{"compound": "alpha-tin", "system": "substitutional Pt atom (Pt(Sn)), substituted fraction x = 1/32", "method": "r2SCAN", "remark": "doubtful", "energy of substitution [eV]": 0.50}
{"compound": "LaNiAuSn2", "space_group": "Cmme", "system": "As substitutional on Sn (As(Sn)) (5-fold site), substituted fraction x = 1/12", "method": "PET-MAD-S 1.6 (machine-learned potential)", "energy of substitution [eV]": -0.37}
{"compound": "ZnIr2Se4", "space_group": "I4_1/amd", "system": "S substitutional on Se (S(Se)), substituted fraction x = 1/16", "method": "LDA", "energy of substitution [eV]": -0.69}
{"compound": "BaIr2Sn2", "space_group": "Cmme", "system": "Al substituting for Sn (4-fold site), 1 in 12", "method": "HSE06", "energy of substitution [eV]": -0.38}